First-principles data

According to MS2, a S atom occupying a Cl lattice site (SCl) in hexagonal HCdOCl [#186] (on 1 of 8 sublattice sites) has a net spin moment of the cell of 1 μB and a largest spin moment on one atom of 0.441 μB.
According to PBE+D3, a neutral Zn-site vacancy (VZn) in zinc selenide ZnSe (cell size N_atoms = 32) (remark: doubtful: the moment doesn't fit the electron count, so bands are partly filled on this k-mesh) has a net spin moment of the cell of 0.886 μB and a largest spin moment on one atom of 0.073 μB.
According to r2SCAN, neutral H in an interstitial position (H_i) in trigonal SiO2 [#152] (cell size N_atoms = 27) has a net spin moment of the cell of 1 μB and a largest spin moment on one atom of 0.077 μB.
At the HSE06 level, a neutral N-site vacancy (VN) (next to 3 Si) in tetragonal GeSi5N8 [#82] (cell size N_atoms = 28) (remark: doubtful) shows a net spin moment of the cell of 0.250 μB and a largest spin moment on one atom of 0.043 μB.